Within r2SCAN+rVV10, HgZn3Se4 [Pmn21] is found to have a spontaneous polarization Ps of 56.5 μC cm⁻², a switching energy barrier ΔE (upper limit) of 183 meV/atom, a polar well depth ΔE per atom (upper bound) of 183 meV/atom, an upper limit of the intrinsic coercive field of 35.5 MV/cm and a nonpolar reference energy per atom above the polar state of 183 meV/atom.
TlMgY [P-62m] was studied in r2SCAN with spin–orbit coupling (remark: The undoped crystal's own electrons and holes change the coefficient by 10 μV/K or more up to 10²⁰ per cm³ at 300 K, up to 10²⁰ at 600 K and up to 10²¹ at 900 K, and the second set's often at heavier doping and lower temperature too. Those values, of which some even have their sign reversed, hang on the overlap, and on giving electrons and holes the same relaxation time. r2SCAN can close a real gap. HSE06 gives these bands no gap), where its undoped Seebeck coefficient at 300 K in the density-of-states scattering model equals 5 μV K⁻¹, its undoped Seebeck coefficient at 600 K in the density-of-states scattering model equals 13 μV K⁻¹ and its undoped Seebeck coefficient at 900 K in the density-of-states scattering model equals 19 μV K⁻¹.